In3LuGa4O12 in #146
functional: r²SCAN
remark: doubtful: it includes the strain energy of another functional's geometry
ΔH_f: -2.08 eV/atom

rock salt tantalum(IV) carbide
functional: PET-MAD-S 1.6 (machine-learned potential)
ΔH_f: -0.73 eV/atom
experiment: formation enthalpy -142 kJ/mol, or -0.736 eV/atom (298 K)

Cu2Ru2ZrY in #156
functional: PET-OMat-S (machine-learned potential)
ΔH_f: -0.25 eV/atom

Pt2Pd2Ni2Si3 in #38
functional: GGA-PBE
ΔH_f: -0.59 eV/atom

Ta2O5 (ditantalum pentoxide) in #65
functional: GGA-PBE
ΔH_f: -2.85 eV/atom
experiment: Ta2O5 (phase not stated): formation enthalpy -489 kcal/mol (298 K)

Al8Ti3 in #12
functional: DFT-LDA
remark: doubtful: it includes the strain energy of another functional's geometry
ΔH_f: -0.36 eV/atom

Zr2HfS6 in #164
functional: GGA-PBE
remark: doubtful: it includes the strain energy of another functional's geometry
ΔH_f: -1.27 eV/atom

Al3InO6 in #146
functional: GGA-PBE
ΔH_f: -2.56 eV/atom

NiFeSi4 in #166
functional: GGA-PBEsol
remark: doubtful: it includes the strain energy of another functional's geometry
ΔH_f: -0.47 eV/atom

CdTeMoO6 in P-421m, sheet, 1 layer
functional: r²SCAN+D3(BJ)
ΔH_f: -1.65 eV/atom

CoNiGeSi in Pmc21
functional: vdW-DF2
remark: doubtful: it includes the strain energy of another functional's geometry
ΔH_f: 0.00 eV/atom

θ-Al2O3 in C2/m
functional: r²SCAN
remark: doubtful: it includes the strain energy of another functional's geometry
ΔH_f: -3.35 eV/atom
experiment: Al2O3 (α, R-3c): formation enthalpy -1669.8 kJ/mol, or -3.4613 eV/atom (298 K)

HfZrTiGeO8 in I-4
functional: DFT-LDA
remark: doubtful: it includes the strain energy of another functional's geometry
ΔH_f: -3.34 eV/atom

TiCrAlC in P-3m1
functional: GGA-PBEsol
remark: doubtful: it includes the strain energy of another functional's geometry
ΔH_f: -0.48 eV/atom

claudetite (As2O3) in P21/c, sheet, 1 layer
functional: PBE+D3(BJ)
ΔH_f: -1.14 eV/atom

GeSiO4 in #31
functional: MACE-MPA-0+D3(BJ) (machine-learned potential)
ΔH_f: -2.37 eV/atom